Calculated properties

With r2SCAN + dilute-defect thermodynamics, we obtain for Al<sub>5</sub>Mo (space group #167) (0.2 at% Al above stoichiometry) (remark: this method missed its lab check on diffusion in compounds; a lower path may exist) an E<sub>a</sub>,eff for Al_i-mediated diffusion along [001] at 300 °C (formation + migration) of 5.01 eV and an E<sub>a</sub>,eff for Mo_i-mediated diffusion along [001] at 300 °C (formation + migration) of 8.52 eV.
Calculations on the reaction GeCl2(g) → GeCl2* (addition to dangling bonds; the Ge atom bridges the two sites) at two bonded surface atoms (bare Si and bare Si) on otherwise hydrogen-terminated Si(110) surface (periodic surface cell, 1.25 nm²) with r2SCAN+rVV10 yield a shorter of the two new Ge-Si bond distances in the product of 2.42 Å and a product Ge–Si distance for the longer of the two bonds formed in the reaction of 2.42 Å.
With rev-vdW-DF2, we obtain for the band of the symmetric N-H stretch of weakly hydrogen-bonded NH2 bonded to Si (7 modes per cell) at the reacting site before the step N-H* + MoCl5 → N-MoCl4* + HCl on (0001)-oriented β-Si<sub>3</sub>N<sub>4</sub> with 6.0 NH<sub>2</sub> and 6.0 NH surface species per nm² (supercell cross-section 1.5 nm²) (remark: not checked against measurements) an I<sub>IR</sub> per cell (E ⊥ surface) of 0.2 km/mol.
Calculations on CH<sub>2</sub>C* → CHC* + H* on Ir(211) with rev-vdW-DF2 (remark: this method missed its lab check) yield an activation energy (E<sub>a</sub>) relative to the adsorbed reactant state of 0.27 eV.
Calculations on a Sn<sub>Mg</sub> center in MgO (charge state +2, free-carrier scattering neglected) with HSE06 (partly with r2SCAN force constants) + T-matrix and Boltzmann transport (remark: the same calculation in r2SCAN missed its lab check on dopants that give free carriers; the defect's scattering is probably a little low) yield a κ<sub>L</sub> at 300 K with 1 × 10¹⁷ defects/cm³ of 54.8 W/(m·K), a k<sub>L</sub> (300 K, defect conc. 1e18 cm⁻³) of 54.5 W/(m·K), a lattice thermal conductivity at 300 K for a defect concentration of 1 × 10¹⁹ cm⁻³ of 52.0 W/(m·K), a lattice thermal conductivity at 300 K for a defect concentration of 1 × 10²⁰ cm⁻³ of 39.0 W/(m·K) and a lattice thermal conductivity κ<sub>L</sub> (300 K, 1e21 defects/cm³) of 16.9 W/(m·K).
With transition-state theory on HSE06-D3(BJ)//r2SCAN+rVV10, we obtain for the reaction O-[C3H7Cl2Si]* + MoCl5 → O-MoCl4* + [C3H7Cl2Si]Cl at a full inhibitor layer of trichloro(propyl)silane (bound by Si(nPr)Cl3 + H* → SiC3H7Cl2* + HCl; 2.7 per nm²) on non-crystalline Al<sub>2</sub>O<sub>3</sub> with 7.2 surface OH groups per square nanometer (supercell area 1.11 nm², p<sub>gas</sub> = 10 Pa) (remark: not checked against measurements; one patch of a glass that a learned potential made; the slab has a lower form; with estimated vibrations) a log10 of the net rate per site in s⁻¹ at 250 °C, for this reaction in the absence of competing ones of -8.6, a log10 of the net rate per site in s⁻¹ at 400 °C, for this reaction in the absence of competing ones of -7.2 and a log10 of the net rate per site in s⁻¹ at 550 °C, for this reaction in the absence of competing ones of -6.2.
With r2SCAN ΔSCF on r2SCAN+rVV10 geometries, we obtain for an N atom (bonded to 3 C, and to Cu of the surface) of intact adsorbed NMe3 on pristine copper (111) substrate (surface coverage 1.14 nm⁻²) (remark: not checked against measurements) a core-level N 1s binding-energy shift (relative to N bonded to 3 C in gaseous NMe3, after adding the adsorbate-free surface's work function) of 0.06 eV, an initial-state part of the N 1s shift (relative to N bonded to 3 C in gaseous NMe3, after adding the adsorbate-free surface's work function) of 2.60 eV and a final-state (screening) part of the N 1s shift (relative to N bonded to 3 C in gaseous NMe3, after adding the adsorbate-free surface's work function) of -2.54 eV.
Calculations on He diffusing interstitially in Al<sub>3</sub>Sc (space group #221) with r2SCAN+rVV10 + harmonic transition-state theory on rescaled r2SCAN geometries and vibrations (remark: not checked against measurements; most of the impurity would be trapped at vacancies, so a measured diffusivity would be lower) yield a log10 diffusivity (m²/s, T = 100 °C) of -19.2, a log10 diffusivity (m²/s, T = 400 °C) of -13.0, a log10 diffusivity (m²/s, T = 800 °C) of -10.1, an Arrhenius activation energy E<sub>a</sub> of diffusion at 400 °C of 1.03 eV and a log10 of the diffusion pre-exponential factor D<sub>0</sub> (m²/s) at 400 °C of -5.3.
With HSE06 ΔSCF on r2SCAN geometries, we obtain for an O atom (neighbours Ga at 1.85 Å (which has 4 O), Ga at 1.88 Å (4 O), In at 2.23 Å (5 O); 2.75 Å from the defect) at interstitial H (charge -1; as H on metal; nearest metals In at 1.7 Å, Ga at 2.7 Å, Zn at 3.0 Å, Zn at 3.3 Å and Ga at 3.5 Å) in low-density a-InGaZnO<sub>4</sub> (ρ = 5.24 g/cm³) (remark: not checked against measurements; a learned potential made the glass; usually not the lowest form at this charge; without the cell's charged background, about 0.2 eV higher per unit of positive charge) an O 1s core-level binding energy shift relative to the O average in the defect-free film of 0.49 eV.
With HSE06 on r2SCAN geometries, we obtain for an O atom (bonded to 2 In and 2 Zn; 2.77 Å from the defect) at an O vacancy (charge 0; the missing O was bonded to 1 In, 1 Ga and 1 Zn; nearest metals Ga at 1.4 Å, In at 1.8 Å, Zn at 2.5 Å, In at 3.5 Å and In at 3.5 Å) in a-In–Ga–Zn–O with cation ratio In:Ga:Zn = 1:1:4 (remark: such values missed their lab check; a learned potential made the glass) a ¹⁷O C_Q of 3.29 MHz.
With CCSD(T)//ωB97X-D3(BJ), we obtain for gaseous Ru(CNMe) (name: (methyl isocyanide)ruthenium) (remark: not checked against measurements) an ionisation energy (vertical) of 6.35 eV, an adiabatic ionisation energy of 6.24 eV and a vertical electron affinity of 0.63 eV.
With binary-encounter-Bethe (BEB) theory on Hartree-Fock orbitals with an ωB97M-V threshold, we obtain for gaseous Co(O)H (name: hydridooxocobalt) (remark: not checked against measurements; Hartree-Fock's electronic state may differ from DFT's) a total cross section for ionization by electron impact at 12 eV of 0.0982 Å², a total cross section for ionization by electron impact at 15 eV of 0.581 Å², a total cross section for ionization by electron impact at 20 eV of 1.53 Å², a total cross section for ionization by electron impact at 30 eV of 2.92 Å², a total cross section for ionization by electron impact at 50 eV of 4.15 Å² and a total cross section for ionization by electron impact at 70 eV of 4.55 Å².
Calculations on the gallium silicate model compound Si(OH)<sub>3</sub>-OGa(OH)<sub>2</sub>(H<sub>2</sub>O) undergoing H<sub>3</sub>PO<sub>4</sub>-facilitated Si–O hydrolysis in water (associative attack at 1 molar etchant, with 3 more water molecules included explicitly) with PBE0-D3(BJ)/SMD//B3LYP-D4 (remark: this method missed its lab check; in ωB97M-V/SMD it lies below a neighboring minimum, so is no barrier from that side; includes the metal's uptake of water; the metal may hold too few waters; forms with a further bridge, which can be much lower, were left out) yield a ΔG of TS1 for Si-O bond formation at 25 °C with respect to the separate reactants of 36.9 kJ/mol.
With optB88-vdW//rev-vdW-DF2, we obtain for CH<sub>3</sub>C(CH<sub>3</sub>)NC(CH<sub>3</sub>)N adsorbed on the Co/Si-terminated CoSi(100) surface (remark: the same calculation in rev-vdW-DF2 missed its lab check) a formation energy relative to CH<sub>4</sub>(g), NH<sub>3</sub>(g) and H<sub>2</sub>(g) of 4.05 eV.
With HSE, we obtain for Ca5Cu2Cd (space group I4/mcm) (r2SCAN structure) a (ρ₀λ)_a, constant mean free path of 18.7 ×10⁻¹⁶ Ω m², a ρ₀λ product along c (constant mean free path approximation) of 24.0 ×10⁻¹⁶ Ω m² and a product of bulk resistivity and electron mean free path ρ<sub>0λ</sub> (constant λ, conductivity averaged over directions) of 20.2 ×10⁻¹⁶ Ω m².
With ωB97M-V/C-PCM//B3LYP-D4, we obtain for aqueous Si–N bond cleavage in Si(NHSiH<sub>3</sub>)<sub>2</sub>(NH<sub>2</sub>)-NHSiH<sub>3</sub> (Si3N4 cluster model) by H2O with the assistance of H<sub>3</sub>PO<sub>4</sub> (associative attack at 1 molar etchant, with 3 more water molecules included explicitly) (remark: this method missed its lab check) a G(product complex) − G(separated reactants) at 25 °C of -29.8 kJ/mol.
Calculations on CH<sub>3</sub>CH<sub>2</sub>CH<sub>2</sub>CH* → CH<sub>3</sub>CH<sub>2</sub>CH<sub>2</sub>C* + H* on Rh(111) with harmonic transition-state theory on optB88-vdW//rev-vdW-DF2 (remark: the same calculation in rev-vdW-DF2 missed its lab check on barriers) yield a log10(k<sub>f</sub>/s⁻¹) at 200 °C of 12.9, a log10(k<sub>f</sub>/s⁻¹) at 300 °C of 12.9, a log10(k<sub>f</sub>/s⁻¹) at 400 °C of 12.9 and a log10(k<sub>rev</sub>/s⁻¹) at 300 °C, per site at unit coverages of 5.9.
With ωB97X-D3(BJ), we obtain for gaseous SnCl2(NCMe)⁻ (doublet, in loosely held pieces, anion of: (acetonitrile)dichlorotin) a q<sub>Hirshfeld</sub>(Sn) of -0.10 e, a partial charge per Cl atom (Hirshfeld) of -0.39 e, an integrated spin density on the Sn atom (Hirshfeld partitioning) of 0.86 and a Hirshfeld spin density on each chlorine atom of 0.05.
With r2SCAN-D4//ωB97X-D3(BJ), we obtain for the gas-phase dissociation NbBr5 → NbBr4 + Br (remark: not checked against measurements) a bond strength (BDE, 0 K) of 2.39 eV.
With r2SCAN+rVV10, we obtain for one Ne atom in TiO<sub>2</sub> with an amorphous structure (solute at rest in its lowest-energy site in one amorphous cell, centred 2.43 Å from the nearest atom of the solute-free host, minimum solute–host separation r(Ne–O) = 2.56 Å) (remark: a learned potential made the glass) a net atomic charge on Ne (Bader) of -0.04 e, a largest single-atom displacement of the glass network of 0.13 Å and a strain energy of the glass network of 0.04 eV.
With GGA-PBEsol, we obtain for interstitial N at the coincidence interface of NiAl(110) with Ru(0001) (one solute atom per 0.93 nm², matched at 8:15 surface cells, rotated by 30°, Ru strained by -0.2% and -2.2%) (remark: the same calculation in r2SCAN missed its lab check; an idealized interface, with no sites tried inside the Ru; the conductor would break within itself first) a Rice-Wang change in work of separation per solute atom, solute on the Ru fracture surface (negative if embrittling) of -1.40 eV.
With r²SCAN, we obtain for an O atom (bonded to 3 In and 1 Ga; 3.13 Å from the defect) at an O vacancy (charge 0; the missing O was bonded to 2 In and 1 Ga; nearest metals Ga at 1.6 Å, In at 1.7 Å, In at 2.2 Å, Zn at 3.8 Å and In at 3.9 Å) in a-In–Ga–Zn–O with cation ratio In:Ga:Zn = 2:1:1 (remark: such values missed their lab check; a learned potential made the glass) a ¹⁷O C_Q of -2.20 MHz and a η<sub>Q</sub> of 0.35.
Calculations on the aqueous cleavage of the Si-O bond of Si(CH=CH2)(OH)2-OSiH3 (a cluster model of a low-k film or a silane's monolayer) by acid hydrolysis with H3O⁺ (3 further explicit waters, etchant at 1 mol/L, associative path) with ωB97M-V/SMD//B3LYP-D4 (remark: this method missed its lab check; a structure keeps a stray imaginary mode; probably too high, as the hydronium must stay beside the bond) yield a gas-phase electronic energy component of the Gibbs free energy of activation at 25 °C of -24.8 kJ/mol, an implicit solvation term in ΔG‡ (25 °C) of 48.8 kJ/mol, a ZPE correction to the activation free energy at 25 °C of 5.0 kJ/mol, a thermal enthalpy contribution to ΔG‡ at 25 °C of -5.0 kJ/mol and a -TΔS term in the Gibbs free energy barrier at 25 °C of 64.2 kJ/mol.
Calculations on an O atom (of a hydroxyl; neighbours Ga at 1.85 Å (which has 5 O), Ga at 2.04 Å (5 O); H at 0.982 Å; 0.98 Å from the defect) at interstitial H (charge +1; as a hydroxyl; nearest metals Zn at 2.4 Å, Ga at 2.4 Å, Ga at 2.5 Å, Ga at 2.5 Å and Zn at 2.6 Å) in a-In–Ga–Zn–O with cation ratio In:Ga:Zn = 1:3:6 (1 eV smearing, energy calibration from the experimental ZnO peak position) with r2SCAN with half a core hole (remark: such values missed their lab check; a learned potential made the glass; includes a lasting rearrangement of the glass) yield an O K-edge absorption onset at a cross section of 0.25 Mb of 534.50 eV, an absorption-weighted mean photon energy ⟨E⟩ at the O K edge from 528 to 548 eV of 540.56 eV, a location of the 1st of 2 maxima in the O K-edge absorption cross-section of 536.7 eV and an absorption peak position E<sub>peak</sub> at the O K edge (peak 2 of 2) of 539.9 eV.